Computed values

r2SCAN predicts that Cs3NiH5 (cesium nickel hydride) in P4/mbm has an E above hull of 13 meV/atom.
r2SCAN with HSE06 band edges gives a niobium antisite on the lithium site (Nb_Li) in KLi4NbO5 (potassium lithium niobium oxide) in P-1 (Wyckoff position 2i (0.39, 0.66, 0.11)) (remark: further charges may be stable) a transition level (+4/+3) above Ev of 3.20 eV, a transition level (+4/+3) below Ec of 2.39 eV, a transition level (+3/+1) above Ev of 3.52 eV, a transition level (+3/+1) below Ec of 2.08 eV, a donor level (+1/0) above Ev of 4.11 eV and a donor level (+1/0) below Ec of 1.48 eV.
r2SCAN predicts that the Mg-Ti-In compound MgTiIn2 in P4/mmm (remark: elastically unstable) has a C44 of -10.3 GPa.
r2SCAN gives the 197Au Mössbauer spectrum of AuSi in C2/m an electric quadrupole splitting at the gold nucleus of 3.95 mm/s, an Au-site Vzz of 34.4 ×10²¹ V/m² and an EFG asymmetry parameter η at the Au site of 0.72.
r2SCAN predicts that the 197Au Mössbauer spectrum of Cu14AuGa in Amm2 has an electric quadrupole splitting at the gold nucleus of -0.93 mm/s, an Au-site Vzz of -8.21 ×10²¹ V/m² and an EFG asymmetry parameter η at the Au site of 0.67.
r2SCAN gives a neutral tin-site vacancy (V_Sn) in stannite-type Cu2ZnSnS4 (Sn-rich limit) (remark: ends as Cu on Sn's site beside a vacancy of Cu) a total magnetic moment change ΔM of 0.0 Bohr magnetons.
r2SCAN+U gives corkite (PbFe3(PO4)(SO4)(OH)6) (absolute temperature 300 K) a percentage contribution of four-phonon processes to the scattering of heat-carrying phonons of 20 and a 100 × κC/(κP + κC) of 33.
r2SCAN + SOC predicts that Fe2Te (iron telluride) in P-3m1 has a μ_orb of Te (spins ∥ c) of -0.021 Bohr magnetons.